Calculated properties

formula  space group  system  theory  density of states within about 0.2 eV of the Fermi level [states/eV per atom]  mean Fermi velocity [10⁵ m/s]  energy relative to the unstrained cell [meV/atom]  mean in-plane stress, positive in tension [GPa]
NbRhCoAg  Pmmm, No. 47  (001) biaxial strain, ε = +3%  PBEsol  0.303  3.502  24.27  8.837